First-principles data

Formula & Symmetry & System & Method & Remark & Result & expt. \\
\hline
GdPt & Pnma, #62 & - & DFT-r2SCAN & - & EFG tensor eigenvalue V_zz for Pt 15.2 ×10²¹ V/m²; asymmetry parameter of the electric field gradient at Pt 0.90 & - \\
C28H16N4O2S2 & P-1, #2 & - & r2SCAN+rVV10 shifted to the HSE06 gap & - & absorption coefficient at 589 nm from direct transitions 19 per μm & - \\
ScSbTe3 & Pnma, #62 & electron carriers & HSE06 + spin-orbit coupling & - & thermoelectric power at room temperature and a carrier density of 1e+21 cm⁻³ -6 μV/K & - \\
CaBeB2O5 & P21/c, #14 & p-type carriers & r2SCAN + spin-orbit coupling & The holes are so heavy that they may hop rather than move in bands, which the calculation assumes & peak τ-scaled power factor σS²/τ at 900 K 15 ×10¹⁰ W/(m K² s) & - \\
ScMgAu2Ga2 & P-3m1, #164 & - & DFT-r2SCAN & - & EFG tensor eigenvalue V_zz for Au 32.1 ×10²¹ V/m²; asymmetry parameter of the electric field gradient at Au 0.00; Au quadrupolar coupling magnitude 424 MHz; highest nuclear quadrupole resonance frequency of gold 212 MHz & - \\
TaN deposited on InAlP2 (110) & - & - & DFT-r2SCAN & - & interfacial energy per unit area (γ_int) 0.65 J/m^2 & - \\
Sr3CuN2 & C2/c, #15 & - & DFT-r2SCAN & - & 3d orbital population per Cu atom (occupied states) 9.5; occupied Cu 3d band centre relative to the VBM -3.31 eV; 2p orbital population per N atom (occupied states) 4.7; occupied N 2p band centre relative to the VBM -2.50 eV & - \\
SrFePtO6 & P312, #149 & - & r2SCAN shifted to the HSE06 gap & - & ordinary refractive index at 589 nm 2.49; refractive index n_c at 589 nm 2.58 & - \\
YAu2ZnAl2 & P-3m1, #164 & 197Au Mössbauer parameters & DFT-r2SCAN & - & Mössbauer quadrupole splitting of gold 1.19 mm/s; EFG tensor eigenvalue V_zz for Au 11.2 ×10²¹ V/m²; asymmetry parameter of the electric field gradient at Au 0.00 & - \\
Sr2(NO3)(OH)3 & P-62m, #189 & Sr_{i} & DFT-HSE06 & further charges may be stable & (+1/0) thermodynamic transition level above the valence band edge 2.98 eV; donor ionization energy (+1/0) 1.76 eV & - \\
Te-I & - & - & optB88-vdW & - & calculated direct band gap 0.20 eV & band gap 0.34 eV (direct) \\
Ba8BiP4 & C2/m, #12 & - & r2SCAN+rVV10 & - & stiffness coefficient c66 6.4 GPa & - \\
CrSO4·3H2O & Cc, #9 & - & r2SCAN+U & - & Cr rms displacement from equilibrium along a, ⟨u_a²⟩^(1/2), at 298 K 0.106 Å; square root of the b-axis mean-square displacement of Cr at 298 K 0.121 Å; rms vibrational amplitude of chromium in the c direction at 298 K 0.098 Å; H rms displacement from equilibrium along a, ⟨u_a²⟩^(1/2), at 298 K 0.180 Å; square root of the b-axis mean-square displacement of H at 298 K 0.199 Å; rms vibrational amplitude of hydrogen in the c direction at 298 K 0.163 Å & - \\
I-42d CuAlSe2(101) on I-42d ZnSnP2(101), fit 2 & - & - & r2SCAN+rVV10 with dielectric-dependent hybrid r2SCAN band edges & this method missed its lab check & E_v(CuAlSe2) - E_v(ZnSnP2) -0.57 eV; E_c(CuAlSe2) - E_c(ZnSnP2) 0.21 eV & - \\
Cs2RbVF6 & R-3m & - & r2SCAN + spin-orbit coupling & - & orbital moment μ_L of V with magnetisation parallel to [110] -0.037 Bohr magnetons & - \\
Na3NpF8 & I4/mmm, #139 & - & DFT-r2SCAN & - & formation energy from the elements -3.36 eV atom⁻¹ & formation enthalpy -3714 kJ/mol (298.15 K, derived from reaction data) \\
TaPdAu2 & P21/m & - & DFT-r2SCAN & - & EFG tensor eigenvalue V_zz for Ta 8.02 ×10²¹ V/m²; asymmetry parameter of the electric field gradient at Ta 0.55; Ta quadrupolar coupling magnitude 615 MHz; highest nuclear quadrupole resonance frequency of tantalum 127 MHz & - \\
VAuGa2 & P4/mmm & - & DFT-r2SCAN & - & Weiss constant θ -430 K & - \\
LiCu2PdCl6 & P1, #1 & - & r2SCAN shifted to the HSE06 gap & - & absorption coefficient at 589 nm from direct transitions 22 per μm & - \\
chalcopyrite CuAlS2 & - & Gd_{Cu} & r2SCAN with HSE06 band edges & - & zero-phonon line for hole capture in charge state +1 1.77 eV; Franck-Condon shift d_FC for capture of a hole by a center of charge +1 0.49 eV; mean energy of the phonons coupled to hole capture by a centre of charge +1 26 meV; free-to-bound emission peak (radiative hole capture, initial q = +1) 1.28 eV; emission linewidth at room temperature for hole capture by the +1 charge state 0.39 eV & - \\
NaAuSn & Pnma & - & DFT-r2SCAN & - & Au quadrupolar coupling magnitude 244 MHz; highest nuclear quadrupole resonance frequency of gold 123 MHz & - \\
γ-LiAlO2-structured LiAlO2 (100)/Mo (110) interface & - & - & r2SCAN+rVV10 & this method failed a lab check: a work of adhesion's change between two substrates & interfacial work of separation 1.48 J/m^2; work of adhesion (limited to the metal's work of cohesion) 1.48 J/m^2 & - \\
Ca2HgUS6 & R3, #146 & - & r2SCAN+rVV10 & - & EFG tensor eigenvalue V_zz for Hg 55.5 ×10²¹ V/m²; asymmetry parameter of the electric field gradient at Hg 0.00; Hg quadrupolar coupling magnitude 519 MHz; highest nuclear quadrupole resonance frequency of mercury 259 MHz & - \\
KIrPtGe2 & I-4m2, #119 & 193Ir Mössbauer parameters & DFT-r2SCAN & - & Mössbauer quadrupole splitting of iridium 1.97 mm/s; EFG tensor eigenvalue V_zz for Ir 12.8 ×10²¹ V/m²; asymmetry parameter of the electric field gradient at Ir 0.00 & - \\
ScNiRhAu & Pmmm, #47 & - & r2SCAN + spin-orbit coupling & - & orbital moment μ_L of Rh for b-axis magnetisation 0.009 Bohr magnetons; nickel orbital moment m_orb for S ∥ c 0.032 Bohr magnetons; rhodium orbital moment m_orb for S ∥ c 0.016 Bohr magnetons & - \\
VFe4 & I4/m, #87 & - & r2SCAN + spin-orbit coupling & - & iron orbital moment m_orb for S ∥ c 0.050 Bohr magnetons; Fe orbital magnetic moment (spin quantization axis along a) 0.048 Bohr magnetons & - \\
SiO2 (100) (I-42d)/Th3P4 (110) interface & - & - & r2SCAN+rVV10 & - & interfacial work of separation 1.68 J/m^2; interface dipole potential 0.61 eV & - \\
ZnGeAs2 (100)/AlInAs2 (001) [zincblende (100)] junction, lattice match 3 & - & - & r2SCAN+rVV10 with HSE06 band edges & not checked against measurements & E_c(ZnGeAs2) - E_c(AlInAs2) -0.03 eV & - \\
CuGaS2 (101)/ZnGeP2 (101) junction, lattice match 2 & - & - & r2SCAN+rVV10 with HSE06 band edges & this method missed its lab check & E_v(CuGaS2) - E_v(ZnGeP2) -0.54 eV; E_c(CuGaS2) - E_c(ZnGeP2) -0.22 eV & - \\
HgSiTe3 & C2/m, #12 & - & r2SCAN+rVV10 & - & EFG tensor eigenvalue V_zz for Hg 14.4 ×10²¹ V/m²; asymmetry parameter of the electric field gradient at Hg 0.16; Hg quadrupolar coupling magnitude 135 MHz; highest nuclear quadrupole resonance frequency of mercury 67.8 MHz; EFG tensor eigenvalue V_zz for Si -0.53 ×10²¹ V/m²; asymmetry parameter of the electric field gradient at Si 0.26 & - \\
AgZnGaTe3 & Cm, #8 & - & r2SCAN+rVV10 & - & rms vibrational amplitude of silver along a single axis at T = 298 K 0.166 Å; rms vibrational amplitude of zinc along a single axis at T = 298 K 0.136 Å; rms vibrational amplitude of gallium along a single axis at T = 298 K 0.120 Å; rms vibrational amplitude of tellurium along a single axis at T = 298 K 0.120 Å & - \\
P3121 Te(10-10) on P3121 GeO2(10-11) & - & - & r2SCAN+rVV10 with HSE06 band edges & this method missed its lab check & E_v(Te) - E_v(GeO2) 4.73 eV; E_c(Te) - E_c(GeO2) -0.35 eV & - \\